DFT results

L12 La3In, -2% (110) biaxial strain by MACE-MPA-0 (machine-learned potential) -> lowest zone-center optical phonon frequency (negative if imaginary) 37.19 1/cm
ThSe2 (Pnma) by PBEsol -> lowest zone-center optical phonon frequency (negative if imaginary) 41.86 1/cm
fluorite-type Al2Cu (Fm-3m, cubic) by EAM (force field) -> lowest zone-center optical phonon frequency (negative if imaginary) 223.3 1/cm
InGaPAs (R3m) by PBEsol -> lowest zone-center optical phonon frequency (negative if imaginary) 54.32 1/cm
WZ InAs by PET-MAD-S 1.6+D3(BJ) (machine-learned potential) -> lowest zone-center optical phonon frequency (negative if imaginary) 46.67 1/cm
tetradymite-type Sb2SeTe2 (R-3m), -2% biaxial strain in the (0001) plane by PBE+D3(BJ) -> lowest zone-center optical phonon frequency (negative if imaginary) 49.43 1/cm
IrTe2 (P-3m1, trigonal), +3% (0001) biaxial strain, out-of-plane dimension fixed by PBE+D3(BJ) -> lowest zone-center optical phonon frequency (negative if imaginary) 108.3 1/cm
hexagonal close-packed Pd by PBE -> lowest zone-center optical phonon frequency (negative if imaginary) 67.05 1/cm
Hg2SeTe (P3m1, trigonal), +2% uniaxial deformation along [11-20] by PBEsol -> lowest zone-center optical phonon frequency (negative if imaginary) 17.82 1/cm
Y2PtZn (P4/mmm, tetragonal) by SevenNet-l3i5 (machine-learned potential) -> lowest zone-center optical phonon frequency (negative if imaginary) 67.89 1/cm
YZnSn (Imma) by PET-OMat-S (machine-learned potential) -> lowest zone-center optical phonon frequency (negative if imaginary) -40.46 1/cm
Hf2SnSiO8 (I-4m2, tetragonal), +1.5% (100) biaxial strain by r2SCAN -> lowest zone-center optical phonon frequency (negative if imaginary) -39.50 1/cm, average high-frequency dielectric constant 4.022, directionally averaged long-wavelength refractive index 2.005
Ti2SiGe (C2/m), +2% biaxial strain in the (001) plane by PBEsol -> lowest zone-center optical phonon frequency (negative if imaginary) 22.67 1/cm
Ba2HfO4 (I4/mmm, tetragonal) by PET-OMat-S (machine-learned potential) -> lowest zone-center optical phonon frequency (negative if imaginary) 83.12 1/cm
Ag2CuIn3Sn2 (Pm) by PET-OMAD-S (machine-learned potential) -> lowest zone-center optical phonon frequency (negative if imaginary) 37.56 1/cm
Zn2GeSiN4 (Pc, monoclinic) by SevenNet-0 (machine-learned potential) -> lowest zone-center optical phonon frequency (negative if imaginary) 129.5 1/cm
SnSi3 (P3m1, trigonal), +2.4% uniaxial deformation along [1-100] by PBEsol -> lowest zone-center optical phonon frequency (negative if imaginary) 63.97 1/cm
trigonal GeSb4Te7, +2.4% (0001) biaxial strain, out-of-plane dimension fixed by rVV10 -> lowest zone-center optical phonon frequency (negative if imaginary) -48.77 1/cm
WMoO6 (P2_1/m, monoclinic) by PBEsol -> lowest zone-center optical phonon frequency (negative if imaginary) -613.2 1/cm
orthorhombic TiPd martensite by PBE -> lowest zone-center optical phonon frequency (negative if imaginary) 75.15 1/cm
RuFe3Si4 (R3, rhombohedral) by PET-OMat-S (machine-learned potential) -> lowest zone-center optical phonon frequency (negative if imaginary) 183.2 1/cm
HfZr2TiSi4 (Pmm2) by PET-OMat-S (machine-learned potential) -> lowest zone-center optical phonon frequency (negative if imaginary) -80.65 1/cm
Pb4P (I4/mmm) by PBE -> lowest zone-center optical phonon frequency (negative if imaginary) 15.32 1/cm
MgZnO2 (R-3m, rhombohedral), +2% uniaxial deformation along [0001] by PBEsol -> lowest zone-center optical phonon frequency (negative if imaginary) 99.74 1/cm, average high-frequency dielectric constant 4.140, directionally averaged long-wavelength refractive index 2.035, birefringence Δn (n_e − n_o) -0.026